Relaxed structures from a DFT study of an extra B atom in amorphous WSi2

They can include metastable forms, forms that only their symmetry keeps from distorting, and reference structures, such as a clean host or a free molecule. Many lattices were held, and may come from another functional. Learned potentials proposed many of the starting structures, and made any amorphous part.

A cell of the glass with one added B atom (1 B, 72 Si and 36 W atoms), relaxed in r2SCAN:
109
Lattice="11.4671 0.0241 0.0447 0.0233 11.587 -0.0918 0.0459 -0.0916 11.9189" pbc="T T T"
Si 2.571 5.36 0.054
Si 7.819 7.182 0.121
W 7.43 4.011 0.227
Si 5.229 2.523 0.396
Si 3.986 10.084 0.438
W 10.288 3.298 0.705
Si 5.478 7.301 0.681
Si 0.684 10.711 0.825
Si 3.403 0.927 0.879
Si 0.137 5.584 0.852
Si 3.121 7.793 1.117
Si 7.882 1.776 1.173
Si 0.626 8.027 1.244
W 5.707 0.124 1.572
W 1.1 1.623 1.556
Si 2.571 3.645 1.704
Si 7.448 9.633 1.846
Si 9.201 5.327 1.869
W 9.357 7.866 2.042
Si 9.777 10.555 2.22
Si 5.921 3.895 2.3
W 6.778 6.15 2.421
Si 10.183 1.449 2.479
W 5.062 9.066 2.54
W 1.953 6.074 2.573
W 8.426 3.257 3.14
W 11.391 4.05 3.066
Si 4.362 6.749 3.113
W 4.136 2.232 3.181
Si 1.081 11.498 3.199
Si 6.698 1.46 3.313
W 0.236 9.188 3.338
Si 10.75 6.529 3.518
Si 2.755 9.768 3.685
Si 3.584 4.482 3.771
Si 7.383 8.13 3.783
Si 1.73 2.41 3.904
Si 4.819 11.273 3.88
W 7.349 10.784 4.168
Si 9.458 9.241 4.382
Si 8.316 5.389 4.599
Si 8.94 1.126 4.689
Si 6.203 3.311 4.733
Si 1.341 4.846 4.84
Si 5.743 5.628 4.866
Si 0.983 7.237 4.943
Si 4.324 8.504 4.942
W 2.674 0.332 5.132
Si 10.46 3.053 5.162
W 3.34 6.308 5.543
Si 0.286 10.884 5.467
Si 6.715 1.049 5.837
W 10.504 5.586 5.81
Si 4.241 2.097 5.9
Si 6.731 9.095 5.93
Si 1.11 1.979 6.232
W 1.997 9.058 6.154
W 8.239 3.242 6.255
Si 9.337 8.029 6.353
Si 3.118 4.015 6.508
Si 8.565 10.732 6.469
W 7.326 6.487 6.628
W 10.305 1.019 6.856
Si 3.902 10.868 6.906
Si 0.796 4.287 7.107
Si 0.051 7.465 7.245
W 4.903 8.48 7.376
Si 4.904 5.94 7.459
W 1.574 0.071 7.765
Si 9.053 5.036 7.762
W 10.703 9.865 7.783
Si 2.745 7.419 7.916
W 5.784 1.798 7.982
Si 8.132 1.208 8.105
Si 6.803 4.389 8.159
W 7.763 9.052 8.268
Si 5.976 10.861 8.407
Si 10.013 2.97 8.567
W 2.673 5.129 8.634
Si 1.454 9.393 8.713
W 1.062 2.488 8.801
Si 3.466 1.385 8.886
Si 4.577 3.678 8.928
W 11.111 5.486 8.954
Si 9.875 7.881 9.11
Si 11.06 0.456 9.389
Si 8.887 10.996 9.384
Si 6.162 7.6 9.486
W 8.105 6.146 9.674
Si 4.347 9.441 9.854
Si 2.619 11.114 10.015
Si 1.379 6.744 10.23
Si 6.724 2.193 10.324
Si 11.054 9.663 10.426
B 4.007 4.736 10.495
Si 5.973 5.245 10.64
W 4.997 0.387 10.65
Si 9.049 2.355 10.67
W 3.98 6.97 10.676
Si 0.714 4.167 10.764
Si 9.739 4.932 11.019
Si 0.466 1.849 11.142
W 2.925 2.854 11.091
W 1.926 9.044 11.158
W 10.499 7.33 11.408
Si 7.441 -0.053 11.501
W 6.352 9.307 11.508
W 10.029 0.205 11.776
Si 8.995 9.393 11.845

A cell of the glass after its guest was taken out (72 Si and 36 W atoms), relaxed in r2SCAN:
108
Lattice="11.4671 0.0241 0.0447 0.0233 11.587 -0.0918 0.0459 -0.0916 11.9189" pbc="T T T"
Si 7.816 7.165 0.134
W 7.458 4.038 0.22
Si 5.232 2.525 0.346
Si 3.986 10.075 0.48
W 10.298 3.284 0.714
Si 5.463 7.291 0.655
Si 0.294 5.544 0.767
Si 3.424 0.937 0.943
Si 0.667 10.689 0.869
Si 3.114 7.738 1.073
Si 7.896 1.783 1.162
Si 0.634 7.999 1.255
W 5.72 0.128 1.556
W 1.097 1.64 1.585
Si 2.539 3.712 1.666
Si 9.245 5.356 1.849
Si 7.429 9.639 1.84
W 9.343 7.888 2.049
Si 9.761 10.56 2.248
Si 5.921 3.894 2.269
W 6.776 6.146 2.418
Si 10.179 1.45 2.484
W 5.065 9.048 2.546
W 1.924 6.118 2.629
W 11.396 4.072 3.05
W 8.426 3.273 3.126
Si 4.353 6.738 3.102
W 4.132 2.255 3.168
Si 1.1 11.5 3.2
Si 6.698 1.477 3.297
W 0.239 9.196 3.341
Si 10.736 6.535 3.521
Si 2.764 9.757 3.69
Si 3.563 4.495 3.771
Si 7.37 8.141 3.764
Si 1.737 2.425 3.902
Si 4.824 11.28 3.868
W 7.345 10.794 4.161
Si 9.457 9.23 4.399
Si 8.286 5.403 4.612
Si 8.925 1.143 4.687
Si 6.19 3.324 4.714
Si 1.339 4.821 4.859
Si 5.725 5.633 4.891
Si 0.996 7.217 4.928
Si 4.32 8.471 4.953
W 2.686 0.331 5.124
Si 10.453 3.065 5.145
Si 0.281 10.877 5.462
W 3.329 6.285 5.592
Si 6.698 1.069 5.834
W 10.487 5.59 5.815
Si 4.247 2.088 5.891
Si 6.726 9.091 5.929
Si 1.115 2.005 6.211
W 8.23 3.248 6.238
W 1.989 9.042 6.178
Si 9.305 8.018 6.367
Si 8.567 10.739 6.457
Si 3.228 4.007 6.627
W 7.284 6.482 6.675
W 10.308 1.029 6.84
Si 3.877 10.816 6.882
Si 0.839 4.315 7.116
Si 11.509 7.483 7.29
W 4.886 8.48 7.387
Si 4.842 5.941 7.621
W 1.565 0.07 7.727
Si 9.019 5.032 7.761
W 10.698 9.865 7.783
Si 2.728 7.399 7.946
W 5.802 1.902 7.986
Si 8.127 1.211 8.107
Si 6.766 4.361 8.211
W 7.762 9.078 8.262
Si 5.969 10.906 8.367
Si 9.989 2.97 8.535
W 2.638 5.098 8.727
Si 1.469 9.431 8.732
Si 3.485 1.399 8.791
W 1.029 2.455 8.759
W 11.088 5.483 8.946
Si 9.868 7.89 9.121
Si 4.583 3.719 9.341
Si 11.048 0.44 9.369
Si 8.874 11.013 9.383
Si 6.194 7.61 9.474
W 8.122 6.131 9.698
Si 4.334 9.511 9.868
Si 2.572 11.235 10.06
Si 1.353 6.761 10.232
Si 6.753 2.209 10.307
Si 11.047 9.657 10.429
W 5.023 0.406 10.616
Si 5.916 5.237 10.592
W 4.002 7.032 10.571
Si 9.074 2.357 10.666
Si 0.727 4.115 10.706
Si 0.458 1.801 11.131
W 2.881 2.622 11.067
Si 9.76 4.937 11.051
W 1.94 9.067 11.168
W 10.511 7.322 11.42
Si 7.446 -0.063 11.499
W 6.344 9.306 11.505
Si 2.861 5.069 11.563
W 10.021 0.2 11.778
Si 8.991 9.386 11.859

A cell of the glass with one added B atom (1 B, 72 Si and 36 W atoms), relaxed in r2SCAN:
109
Lattice="11.6974 -0.0745 -0.1425 -0.0746 11.8536 -0.1595 -0.1432 -0.1586 11.5846" pbc="T T T"
W 6.97 0.327 -0.09
Si 1.556 11.292 -0.109
W 10.604 3.076 0.009
W 3.957 10.559 -0.037
W 4.388 4.179 0.075
W 1.53 5.293 0.183
Si 6.409 5.573 0.25
Si 6.668 2.987 0.376
W 11.478 7.847 0.374
Si 10.453 10.183 0.578
W 5.488 7.891 0.708
Si 9.121 1.12 0.926
W 2.958 1.523 0.923
W 8.532 6.591 1.157
Si 1.076 2.984 1.256
Si 10.795 5.338 1.287
W 2.519 8.164 1.256
Si 7.62 9.033 1.289
Si 5.069 0.443 1.702
W -0.012 0.52 1.658
Si 8.647 3.874 1.678
Si 3.747 6.092 1.719
Si 4.852 2.829 2.136
Si 9.886 8.412 2.265
Si 4.506 9.387 2.347
W 2.682 11.169 2.329
Si 0.595 9.752 2.362
W 8.694 10.963 2.411
W 7.152 1.745 2.512
Si 10.637 2.505 2.452
Si 1.183 6.304 2.459
W 2.713 4.062 2.69
Si 6.533 7.348 2.848
Si 1.607 1.538 3.281
Si 6.412 11.202 3.428
Si 10.829 11.655 3.601
Si 8.311 5.891 3.729
W 10.8 6.223 3.72
Si 2.804 8.229 3.788
Si 6.739 3.587 4.093
W 9.266 3.518 4.16
Si 0.553 4.305 4.18
Si 8.22 9.369 4.269
W 10.69 9.274 4.433
Si 3.419 0.613 4.527
Si 8.476 0.919 4.503
Si 3.943 3.009 4.551
Si 3.049 5.77 4.58
Si 1.727 10.495 4.598
Si 5.478 5.495 4.702
W 4.445 10.057 4.769
W 5.741 1.323 5.055
Si 0.854 7.726 5.136
Si 10.999 2.058 5.202
W 6.833 7.566 5.273
Si 9.337 7.423 5.524
W 1.723 2.551 5.63
Si 4.404 7.679 5.642
Si 10.202 5.132 5.978
Si 9.49 10.875 6.012
Si 7.99 2.782 6.101
Si 6.743 9.938 6.117
W 0.19 -0.085 6.175
W 1.157 5.589 6.417
Si 5.518 3.36 6.474
Si 3.243 4.282 6.709
Si 5.369 11.645 6.85
W 3.036 0.054 6.888
Si 11.161 9.156 6.88
Si 6.344 5.603 6.97
W 7.839 0.52 7.059
Si 3.394 9.401 7.16
Si 10.219 1.299 7.445
Si 0.084 3.644 7.473
Si 3.459 6.638 7.558
W 8.548 6.464 7.786
Si 6.487 8.103 7.81
Si 1.008 1.464 7.922
Si 11.084 6.537 7.928
Si 3.325 2.226 7.965
Si 1.269 10.576 7.956
W 1.414 8.085 8.136
W 7.21 3.48 8.285
Si 9.565 4.166 8.262
W 10.144 10.891 8.499
Si 8.772 8.814 8.619
W 6.836 10.549 8.658
Si 4.286 10.921 8.945
Si 6.394 1.241 9.176
Si 4.845 3.548 9.246
W 4.472 8.402 9.264
W 5.507 5.962 9.376
W 2.466 0.618 9.744
B 0.459 11.292 9.687
W 8.76 1.102 9.769
Si 0.215 3.848 9.806
Si -0.11 9.25 9.98
Si 7.83 5.838 10.147
Si 0.751 6.726 10.055
W 10.234 5.47 10.335
Si 2.275 8.814 10.449
Si 8.367 3.523 10.511
Si 8.622 10.439 10.54
Si 11.101 0.766 10.564
Si 2.304 2.962 10.599
Si 9.176 7.879 10.808
Si 4.66 1.367 10.855
Si 3.369 6.509 10.872
Si 6.085 9.615 10.872

A cell of the glass with one added B atom (1 B, 72 Si and 36 W atoms), relaxed in r2SCAN:
109
Lattice="11.6974 -0.0745 -0.1425 -0.0746 11.8536 -0.1595 -0.1432 -0.1586 11.5846" pbc="T T T"
W 6.959 0.323 -0.073
Si 1.583 11.436 -0.11
W 10.667 3.071 -0.027
W 3.923 10.565 0.023
W 4.41 4.24 0.08
W 1.521 5.281 0.174
Si 6.437 5.612 0.2
W 11.438 7.887 0.186
Si 6.67 3.032 0.359
Si 10.5 10.234 0.432
W 5.471 7.875 0.721
Si 9.184 1.084 0.826
W 3.029 1.572 1.023
W 8.566 6.592 1.133
Si 10.822 5.347 1.225
Si 7.587 9.066 1.204
Si 1.116 2.999 1.327
W 2.407 8.152 1.389
W 0.054 0.527 1.653
Si 5.142 0.481 1.746
Si 8.712 3.929 1.668
Si 3.732 6.08 1.758
Si 9.858 8.477 2.101
Si 4.923 2.874 2.18
Si 4.501 9.365 2.348
Si 0.649 9.943 2.312
Si 10.601 2.468 2.406
W 8.766 10.94 2.351
W 2.763 11.199 2.404
W 7.283 1.808 2.463
Si 1.237 6.084 2.487
B 0.253 7.972 2.651
W 2.783 4.022 2.813
Si 6.555 7.339 2.848
Si 1.724 1.512 3.335
Si 6.489 11.135 3.332
Si 10.84 11.676 3.601
Si 8.391 5.913 3.697
W 10.88 6.294 3.74
Si 2.825 8.212 3.864
Si 6.774 3.64 4.041
W 9.361 3.551 4.153
Si 0.556 4.28 4.278
W 10.791 9.224 4.304
Si 8.281 9.389 4.264
Si 8.604 0.982 4.461
Si 1.686 10.374 4.603
Si 5.466 5.46 4.743
Si 3.02 5.764 4.687
W 4.51 10.051 4.747
Si 3.477 0.569 4.794
Si 4.12 3.044 4.831
W 5.927 1.292 4.856
Si 11.031 2.049 5.238
W 6.889 7.6 5.265
Si 0.972 7.824 5.412
Si 9.396 7.461 5.524
Si 4.457 7.62 5.541
W 1.784 2.484 5.706
Si 9.346 10.887 5.942
Si 10.204 5.159 5.989
Si 7.87 2.932 6.057
Si 6.711 10.011 6.096
W 0.001 11.731 6.079
W 1.175 5.538 6.465
Si 5.086 11.692 6.705
Si 11.155 9.234 6.786
W 2.537 11.361 6.815
Si 6.336 5.57 6.933
W 7.697 0.629 7.01
Si 5.484 2.461 6.969
Si 3.173 4.146 7.044
Si 3.601 9.19 7.128
Si 10.14 1.369 7.419
Si 0.028 3.603 7.445
Si 3.426 6.683 7.539
Si 3.397 1.74 7.741
W 8.549 6.503 7.779
Si 6.399 8.14 7.791
Si 0.986 1.458 7.943
Si 11.115 6.552 7.919
W 1.41 8.228 8.075
Si 9.543 4.187 8.227
W 7.141 3.6 8.301
W 10.014 10.863 8.368
Si 8.624 8.869 8.571
W 6.716 10.633 8.591
Si 0.84 10.792 8.553
Si 4.2 10.919 8.969
Si 4.547 3.871 9.068
Si 6.507 1.316 9.264
W 4.402 8.432 9.341
W 5.515 6.064 9.389
Si 11.326 9.045 9.628
W 8.964 1.092 9.676
W 2.443 0.696 9.778
Si 0.242 3.837 9.775
Si 0.842 6.69 9.95
Si 7.844 5.682 10.051
Si 11.516 0.917 10.298
W 10.286 5.508 10.287
Si 8.404 3.445 10.504
Si 8.585 10.518 10.479
Si 2.343 2.99 10.627
Si 2.048 8.879 10.574
Si 9.089 7.83 10.683
Si 4.648 1.451 10.846
Si 3.333 6.567 10.922
Si 6.037 9.645 10.852

A cell of the glass with one added B atom (1 B, 72 Si and 36 W atoms), relaxed in r2SCAN:
109
Lattice="11.6505 0.2769 -0.0096 0.2803 11.5556 -0.0369 -0.0101 -0.035 11.7562" pbc="T T T"
Si 10.412 0.785 0.117
Si 7.912 1.125 0.098
Si 6.307 6.863 0.333
Si 2.422 9.549 0.291
Si 5.721 4.186 0.503
Si 5.087 10.909 0.628
W 11.608 3.097 0.742
Si 1.519 5.014 0.788
Si 8.834 7.548 0.789
Si 11.404 9.641 0.788
Si 10.219 5.124 0.939
W 3.305 3.081 1.008
Si 9.012 3.066 1.013
W 4.017 5.952 1.098
W 1.119 11.477 1.214
W 7.042 9.356 1.307
W 11.373 7.131 1.49
Si 9.313 10.396 1.536
W 7.796 5.196 1.556
Si 5.311 1.792 1.916
Si 2.177 7.46 1.901
Si 7.038 0.161 1.962
Si 3.204 0.573 2.048
Si 4.821 8.183 2.32
W 9.512 1.239 2.622
B 5.785 6.166 2.606
Si 1.483 2.296 2.654
Si 7.409 7.457 2.771
Si 2.352 9.775 2.769
W 5.495 4.01 2.955
Si 10.382 8.684 2.969
Si 10.921 3.618 3.2
Si 3.114 4.792 3.239
Si 7.942 3.292 3.317
Si 11.705 10.848 3.332
Si 0.824 5.628 3.414
Si 9.688 5.697 3.402
Si 6.072 10.196 3.572
W 3.767 2.278 3.994
W 8.606 10.06 3.953
W 6.509 1.163 4.131
W 0.958 8.064 4.072
W 1.899 0.335 4.253
W 7.113 5.631 4.452
Si 11.253 1.587 4.604
W 3.971 9.263 4.623
W 1.313 3.547 4.808
Si 2.929 6.953 4.964
Si 9.005 0.72 5.092
Si 5.316 7.196 5.181
Si 7.867 7.969 5.168
Si 4.33 0.172 5.299
Si 10.286 8.46 5.328
Si 6.005 3.294 5.489
W 4.139 4.923 5.574
Si 8.416 3.878 5.805
Si 0.261 5.982 5.769
Si 7.242 10.96 5.795
W 11.436 10.649 5.874
Si 10.766 3.924 6.029
W 9.397 6.208 6.218
Si 1.838 8.823 6.26
Si 3.106 2.733 6.453
Si 5.532 9.226 6.578
Si 2.244 11.133 6.578
W 0.557 1.755 6.899
W 7.549 1.738 6.985
Si 2.196 5.472 7.07
Si 9.347 11.085 7.21
W 6.846 7.155 7.368
W 3.749 7.682 7.373
Si 5.25 0.536 7.488
Si 9.868 2.184 7.88
Si 4.857 5.495 7.897
Si 11.336 9.113 7.937
Si 8.958 8.195 7.992
W 7.249 10.233 8.143
Si 10.86 6.496 8.23
Si 11.503 11.614 8.203
W 8.94 4.461 8.416
Si 6.482 3.428 8.472
Si 3.94 2.184 8.69
Si 11.713 3.647 8.711
Si 1.62 7.774 8.722
Si 2.266 0.155 8.897
Si 5.392 8.745 9.036
Si 6.731 1.137 9.433
Si 2.107 5.207 9.444
Si 6.756 5.663 9.475
Si 3.094 9.437 9.557
W 9.092 0.5 9.682
Si 9.492 9.611 9.886
W 4.864 11.447 9.9
W 4.568 4.214 10.037
Si 3.952 6.654 10.049
W 0.386 1.197 10.11
W 7.573 7.985 10.222
W 0.462 9.812 10.157
Si 9.977 3.034 10.369
W 11.365 5.451 10.425
Si 1.858 3.149 10.716
W 7.452 3.259 10.776
Si 8.762 5.675 10.769
Si 10.982 7.861 10.842
Si 7.068 10.426 10.755
Si 5.058 1.975 11.154
W 1.793 7.196 11.176
Si 2.61 0.889 11.377
W 4.649 8.617 11.424

A cell of the glass with one added B atom (1 B, 72 Si and 36 W atoms), relaxed in r2SCAN:
109
Lattice="11.6505 0.2769 -0.0096 0.2803 11.5556 -0.0369 -0.0101 -0.035 11.7562" pbc="T T T"
Si 10.462 0.689 0.081
Si 8.002 1.176 0.15
Si 6.291 6.884 0.218
Si 2.371 9.532 0.194
Si 5.858 4.311 0.549
B 10.227 4.966 0.634
Si 8.793 7.637 0.577
Si 5.144 10.937 0.562
W 11.671 3.198 0.692
Si 1.549 4.967 0.742
Si 11.493 9.45 0.833
W 3.393 3.094 0.988
Si 9.16 3.163 1.002
W 3.959 5.958 1.041
W 1.173 11.459 1.199
W 7.017 9.311 1.271
W 8.122 5.331 1.523
W 11.145 6.814 1.509
Si 9.357 10.305 1.501
Si 5.4 1.784 1.888
Si 2.063 7.34 1.929
Si 7.371 11.658 1.9
Si 3.272 0.585 2.021
Si 4.579 8.448 2.182
W 9.538 1.137 2.544
Si 1.581 2.313 2.603
Si 5.829 6.358 2.591
Si 2.303 9.744 2.742
W 5.658 3.956 2.938
Si 7.896 7.636 2.883
Si 10.431 8.62 2.936
Si 11.012 3.516 3.174
Si 3.22 4.752 3.235
Si 8.099 3.314 3.293
Si 11.691 10.91 3.339
Si 0.867 5.559 3.419
Si 9.803 5.532 3.542
Si 6.074 10.174 3.565
W 8.591 9.962 3.902
W 3.857 2.265 3.977
W 6.61 1.119 4.11
W 0.974 8.021 4.074
W 1.921 0.331 4.199
W 7.269 5.686 4.464
Si 11.303 1.613 4.649
W 3.926 9.334 4.638
W 1.407 3.502 4.799
Si 2.994 6.979 4.983
Si 9.085 0.678 5.07
Si 5.361 7.288 5.065
Si 4.404 0.188 5.266
Si 7.976 7.964 5.288
Si 10.37 8.414 5.326
Si 6.104 3.271 5.454
W 4.321 5.008 5.586
Si 0.357 5.948 5.749
Si 8.54 3.828 5.769
Si 7.303 10.935 5.787
W 11.459 10.614 5.896
Si 10.895 3.928 6.173
W 9.533 6.135 6.19
Si 1.781 8.754 6.289
Si 3.247 2.76 6.409
Si 2.302 11.052 6.501
Si 5.489 9.215 6.59
W 0.679 1.704 6.941
W 7.627 1.733 6.948
Si 2.27 5.446 7.049
W 6.696 7.068 7.222
Si 9.379 11.069 7.22
W 3.676 7.691 7.42
Si 5.33 0.557 7.45
Si 9.937 2.139 7.885
Si 8.878 8.037 7.931
Si 11.285 9.064 7.942
Si 4.775 5.488 7.979
W 7.25 10.189 8.116
Si 10.884 6.503 8.249
Si 11.55 11.568 8.22
W 9.044 4.426 8.427
Si 6.582 3.443 8.462
Si 4.03 2.215 8.665
Si 0.116 3.356 8.725
Si 2.348 0.339 8.779
Si 1.595 7.825 8.814
Si 5.368 8.755 9.005
Si 6.774 1.166 9.408
Si 2.088 5.173 9.415
Si 6.796 5.661 9.436
Si 3.098 9.579 9.432
W 9.11 0.473 9.682
Si 9.466 9.569 9.72
W 4.93 11.469 9.862
W 0.427 1.175 10.109
W 4.63 4.222 10.069
Si 3.872 6.661 10.059
W 7.536 8.004 10.126
W 0.339 9.759 10.223
Si 10.017 2.979 10.358
W 11.355 5.414 10.439
Si 1.946 3.108 10.694
Si 8.828 5.639 10.749
Si 7.184 10.491 10.738
W 7.498 3.25 10.784
Si 10.838 7.783 10.833
Si 5.15 1.985 11.157
W 1.684 7.13 11.229
Si 2.667 0.863 11.362
W 4.575 8.642 11.374

A cell of the glass with one added B atom (1 B, 72 Si and 36 W atoms), relaxed in r2SCAN:
109
Lattice="11.6505 0.2769 -0.0096 0.2803 11.5556 -0.0369 -0.0101 -0.035 11.7562" pbc="T T T"
Si 10.49 0.717 0.094
Si 8.026 1.112 0.122
Si 2.388 9.591 0.216
Si 6.291 6.934 0.373
Si 5.729 4.342 0.56
Si 5.142 10.999 0.641
W 11.688 3.12 0.738
Si 1.48 5.047 0.828
Si 8.847 7.593 0.818
Si 11.428 9.669 0.824
W 3.351 3.118 1.038
Si 9.075 3.076 1.041
Si 10.301 5.113 1.024
W 3.918 6.029 1.118
W 7.039 9.358 1.339
W 1.187 11.512 1.273
W 11.359 7.18 1.528
W 7.867 5.209 1.571
Si 9.334 10.381 1.555
Si 5.351 1.793 1.932
Si 2.097 7.547 1.865
Si 7.115 0.165 1.983
Si 3.25 0.612 2.067
Si 4.652 8.539 2.216
W 9.594 1.212 2.606
Si 1.526 2.324 2.665
Si 7.254 7.389 2.729
Si 2.363 9.806 2.767
W 5.539 4.018 2.975
Si 10.355 8.689 3.038
Si 10.983 3.63 3.192
Si 3.067 4.691 3.19
Si 8.026 3.322 3.336
Si 4.913 6.452 3.447
Si 11.7 10.916 3.357
Si 0.833 5.693 3.461
Si 9.696 5.721 3.47
Si 6.088 10.21 3.68
W 3.784 2.309 3.997
W 8.612 10.148 3.975
W 6.621 1.225 4.113
W 0.967 8.141 4.084
W 1.958 0.363 4.255
W 7.029 5.738 4.485
Si 11.314 1.669 4.673
W 3.87 9.55 4.728
W 1.32 3.583 4.836
Si 3.091 7.179 4.919
Si 9.066 0.794 5.121
Si 7.843 8.008 5.182
Si 4.458 0.309 5.326
Si 6.006 3.27 5.4
Si 10.276 8.486 5.394
Si 8.678 3.803 5.6
W 4.202 5.046 5.583
Si 0.29 6.052 5.769
W 11.469 10.669 5.892
Si 7.275 11.053 5.855
W 9.434 6.215 6.145
B 5.768 6.714 6.35
Si 1.776 8.746 6.303
Si 3.182 2.814 6.437
Si 5.806 8.915 6.4
Si 10.959 4.144 6.484
Si 2.333 11.02 6.53
W 0.72 1.741 6.931
W 7.668 1.869 7.027
W 6.938 4.942 7.02
Si 2.205 5.653 7.063
Si 9.411 11.119 7.222
W 3.817 7.738 7.287
Si 5.32 0.667 7.512
Si 7.654 7.251 7.676
Si 10.006 2.201 7.908
Si 11.255 9.023 7.918
Si 4.671 5.466 8.041
W 7.276 10.463 8.192
Si 11.573 11.607 8.204
Si 6.212 3.263 8.64
W 9.232 4.486 8.631
Si 3.889 2.212 8.721
Si 9.925 6.978 8.655
Si 1.606 7.833 8.707
Si 2.298 0.196 8.836
Si 0.151 3.426 8.815
Si 5.447 8.858 8.958
Si 2.01 5.271 9.424
Si 6.802 1.069 9.54
Si 6.792 5.574 9.492
Si 3.116 9.468 9.478
Si 9.46 9.641 9.537
W 9.196 0.594 9.68
W 4.862 11.467 9.91
W 0.48 1.217 10.115
W 7.64 7.947 10.145
W 4.389 4.182 10.214
Si 3.985 6.64 10.2
W 0.418 9.858 10.2
Si 10.049 2.966 10.455
W 11.332 5.543 10.546
Si 1.945 3.152 10.712
W 7.464 3.287 10.829
Si 6.9 10.263 10.763
Si 8.747 5.668 10.906
Si 10.859 7.957 10.869
W 1.732 7.217 11.128
Si 5.14 1.957 11.243
Si 2.65 0.901 11.4
W 4.646 8.688 11.396

A cell of the glass after its guest was taken out (72 Si and 36 W atoms), relaxed in r2SCAN:
108
Lattice="11.6505 0.2769 -0.0096 0.2803 11.5556 -0.0369 -0.0101 -0.035 11.7562" pbc="T T T"
Si 10.48 0.737 0.103
Si 8 1.122 0.105
Si 2.378 9.563 0.245
Si 6.284 6.927 0.354
Si 5.723 4.36 0.545
Si 5.131 10.992 0.633
W 11.677 3.107 0.722
Si 1.453 5.039 0.817
Si 8.826 7.603 0.768
Si 11.412 9.659 0.837
W 3.363 3.12 1.031
Si 9.06 3.076 1.015
Si 10.288 5.096 0.962
W 3.9 6.009 1.151
W 7.03 9.364 1.329
W 1.172 11.497 1.289
W 7.87 5.213 1.55
W 11.326 7.165 1.56
Si 9.326 10.371 1.57
Si 5.349 1.769 1.921
Si 2.084 7.543 1.88
Si 7.387 11.712 1.934
Si 3.241 0.602 2.066
Si 4.667 8.484 2.273
W 9.592 1.244 2.612
Si 1.525 2.319 2.643
Si 7.284 7.446 2.749
Si 2.383 9.798 2.804
W 5.522 3.989 2.954
Si 10.386 8.693 3.085
Si 10.977 3.619 3.174
Si 3.082 4.714 3.224
Si 8.017 3.277 3.298
Si 9.816 5.751 3.412
Si 11.712 10.893 3.375
Si 0.86 5.692 3.484
Si 5.018 6.391 3.491
Si 6.084 10.229 3.666
W 3.787 2.294 3.976
W 8.619 10.138 3.983
W 6.624 1.186 4.115
W 1.002 8.12 4.124
W 1.947 0.38 4.265
W 7.313 5.614 4.319
Si 11.307 1.665 4.665
W 1.32 3.555 4.817
W 3.889 9.526 4.763
Si 3.166 7.147 5.012
Si 9.061 0.778 5.12
Si 7.771 7.981 5.216
Si 4.455 0.294 5.325
Si 6.062 3.272 5.341
Si 10.242 8.49 5.427
W 4.213 4.968 5.579
Si 8.679 3.802 5.66
Si 0.29 6.063 5.777
W 11.469 10.666 5.903
Si 7.238 11.003 5.865
W 9.412 6.223 6.166
Si 1.785 8.744 6.335
Si 3.169 2.778 6.435
Si 5.842 8.882 6.442
Si 10.968 4.165 6.487
Si 2.343 11.015 6.532
W 0.708 1.742 6.923
W 7.657 1.887 7.012
W 6.857 4.982 6.957
Si 2.231 5.637 7.061
Si 9.405 11.131 7.222
W 3.764 7.761 7.425
Si 5.309 0.677 7.511
Si 7.608 7.286 7.684
Si 9.996 2.212 7.9
Si 11.245 9.02 7.926
Si 4.644 5.454 8.03
W 7.284 10.508 8.229
Si 11.565 11.603 8.214
Si 6.229 3.32 8.618
W 9.185 4.504 8.588
Si 3.9 2.227 8.746
Si 9.873 7.001 8.671
Si 1.585 7.843 8.748
Si 2.297 0.195 8.843
Si 0.162 3.44 8.808
Si 5.484 8.868 8.971
Si 1.993 5.25 9.41
Si 6.758 5.63 9.436
Si 6.801 1.115 9.519
Si 3.149 9.477 9.476
Si 9.475 9.655 9.542
W 9.197 0.61 9.684
W 4.862 11.49 9.907
W 0.474 1.225 10.108
Si 3.952 6.718 10.065
W 4.373 4.217 10.206
W 7.646 7.968 10.152
W 0.42 9.859 10.218
Si 10.036 2.983 10.421
W 11.299 5.564 10.523
Si 1.973 3.139 10.697
W 7.45 3.308 10.813
Si 6.928 10.305 10.772
Si 8.718 5.676 10.869
Si 10.848 7.966 10.878
W 1.714 7.195 11.149
Si 5.129 1.987 11.224
Si 2.649 0.897 11.406
W 4.64 8.684 11.424
